Simulation summary

LDA+U gives an iron dopant on a selenium site (site 1 of 2) in β-SeO2 (12.5% Fe doping) a theoretical occupied-unoccupied gap of 0.082 eV.

DD-r2SCANH predicts that a zinc dopant on an aluminum site (site 4 of 4) in trigonal InGa3Al4N8 [P3m1] (1/12 substitution) has a theoretical occupied-unoccupied gap of 0.000 eV.

N12 gives a tellurium dopant on a magnesium site in cubic Mg2C [Fm-3m] (1/32 substitution) a theoretical occupied-unoccupied gap of 0.147 eV.

r²SCAN predicts that orthorhombic Sr2BeP2 [Cmc2_1] has a theoretical occupied-unoccupied gap of 0.000 eV.

HSE06 predicts that an arsenic dopant on a selenium site (site 5 of 6) in monoclinic Cd2Zn2Se3Te [Pm] (1/12 substitution) has a theoretical occupied-unoccupied gap of 0.000 eV.

r2SCAN+D3(BJ) predicts that Cd substituting for Ag in AgAuGa2Se4 [I-4] (1 in 5) has a theoretical occupied-unoccupied gap of 0.000 eV.

LDA predicts that Te substituting for P (site 2 of 4) in Ga4NP2As [Cm] (1 in 12) has a theoretical occupied-unoccupied gap of 0.000 eV.

TASK predicts that a platinum dopant on a cadmium site in zincblende CdS (1/16 substitution) has a theoretical occupied-unoccupied gap of 0.000 eV.

HSE06 gives a niobium dopant on a silicon site in pyrite-type SiN2 (1/16 substitution) a theoretical occupied-unoccupied gap of 1.830 eV, a cell spin magnetic moment of 1 μ_B and a maximum atom-resolved spin moment of 0.536 μ_B.

r²SCAN gives Ge substituting for Ga (site 1 of 2) in Ga3AlN2P2 [Amm2] (1 in 18) a theoretical occupied-unoccupied gap of 0.000 eV.

PBEsol gives a sheet of Hf3TiTe8 a theoretical occupied-unoccupied gap of 0.000 eV.

r2SCAN+rVV10 predicts that the neutral antimony vacancy (site 1 of 3) in monoclinic In4AsSb3 [Pm] (32-atom host supercell) has a theoretical occupied-unoccupied gap of 0.000 eV.

HSE06 gives As substituting for O in MgCdZn2O4 [I-4] (1 in 16) a theoretical occupied-unoccupied gap of 0.000 eV.

r2SCAN+rVV10 gives a tin dopant on a nickel site (site 1 of 2) in rhombohedral MgNi2IrO6 [R3] (1/8 substitution) (remark: doubtful) a theoretical occupied-unoccupied gap of 0.000 eV.

HSEsol gives a tungsten dopant on a mercury site in zincblende HgSe [F-43m] (1/16 substitution) (remark: doubtful: the moment doesn't fit the electron count, so bands are partly filled on this k-mesh) a theoretical occupied-unoccupied gap of 0.000 eV, a cell spin magnetic moment of 1.75 μ_B and a maximum atom-resolved spin moment of 1.259 μ_B.

SOGGA predicts that the neutral selenium vacancy (next to 1 Al, 2 Cr and 1 Zn) in rhombohedral Zn2Cr3AlSe8 [R-3m] (28-atom host supercell) (remark: doubtful: the moment doesn't fit the electron count, so bands are partly filled on this k-mesh) has a theoretical occupied-unoccupied gap of 0.000 eV.

PBEsol gives an arsenic dopant on a tellurium site (site 1 of 5) in trigonal Cd6STe5 [P3m1] (1/15 substitution) a theoretical occupied-unoccupied gap of 0.000 eV.

HISS predicts that the neutral zinc vacancy (site 3 of 7) in trigonal CdZn7O8 [P3m1] (48-atom host supercell) has a theoretical occupied-unoccupied gap of 0.000 eV and a maximum atom-resolved spin moment of 0.575 μ_B.

HSE06 gives cubic Y4ZnSe3 [Pm-3m] a theoretical occupied-unoccupied gap of 0.000 eV.

HSE06 gives a phosphorus dopant on a tin site in tetragonal In2SnTe [I-42d] (1/8 substitution) a theoretical occupied-unoccupied gap of 0.000 eV.

r2SCAN+rVV10 predicts that a cadmium dopant on an indium site in wurtzite InAs (1/18 substitution) has a theoretical occupied-unoccupied gap of 0.000 eV.

HSE06 predicts that a bismuth dopant on an antimony site in orthorhombic InGaAsSb [P222_1] (1/8 substitution) has a theoretical occupied-unoccupied gap of 0.039 eV.

PBEsol predicts that tetragonal Ag2CuAsSe4 [I-4] has a theoretical occupied-unoccupied gap of 0.000 eV.

vdW-DF-C09 predicts that a chlorine dopant on a sulfur site (next to 1 Cr and 2 In) in a sheet of InCrS3 (1/12 substitution) has a theoretical occupied-unoccupied gap of 0.379 eV.

DD-r2SCANH gives a nitrogen dopant on an oxygen site (site 2 of 4) in orthorhombic KB2TaO6 [Pmn2_1] (1/24 substitution) a theoretical occupied-unoccupied gap of 4.297 eV, a cell spin magnetic moment of 1 μ_B and a maximum atom-resolved spin moment of 0.708 μ_B.

HSE06 gives a europium dopant on a lanthanum site in La2Zr2O7 pyrochlore (1/8 substitution) a theoretical occupied-unoccupied gap of 3.160 eV, a cell spin magnetic moment of 6 μ_B and a maximum atom-resolved spin moment of 5.970 μ_B.

LDA predicts that monoclinic Ge5Si [P2/m] has a theoretical occupied-unoccupied gap of 0.098 eV.

r²SCAN gives orthorhombic FeCr2O4 [Cmcm] (remark: doubtful) a theoretical occupied-unoccupied gap of 0.312 eV.

LDA gives a neutral Br vacancy in TlCdSbBr6 [P312] (27-atom cell) a theoretical occupied-unoccupied gap of 0.447 eV.

rVV10 predicts that Nb substituting for Si in InSiTe3 [P-31m] (1 in 6) has a theoretical occupied-unoccupied gap of 0.000 eV.

LDA predicts that a mercury dopant on an indium site (site 2 of 2) in tetragonal In3AlSb4 [I-42m] (1/12 substitution) has a theoretical occupied-unoccupied gap of 0.000 eV.

LDA predicts that orthorhombic Cd2SeTe [Pmn2_1] has a theoretical occupied-unoccupied gap of 0.122 eV.